Computed values

Formula; Symmetry; Method; Result
Ag1 Ca2 Fe1 O3 Se1; P4/nmm, #129; r2SCAN + SOC; "magnetic anisotropy constant -0.21 MJ/m³; magnetic anisotropy energy -0.16 meV per magnetic atom"
In1 Nb6 Sb1; Pm3̄, #200; r2SCAN meta-GGA; universal anisotropy index 1.8
β-HfMo2O8; C2/c; r2SCAN meta-GGA; electron polaron mass 3.8 m_e
Cs2 Hg1 Si1 Te4; I4̄2m, #121; r2SCAN+rVV10; "quadrupole coupling size (Hg) 94.3 MHz; highest NQR line (Hg) 47.1 MHz"